First-principles data

* SnGeSe2, sheet, under an in-plane biaxial strain of +2.4%: DFT (PBEsol) hole mass (harmonic mean over directions) 0.339 m_e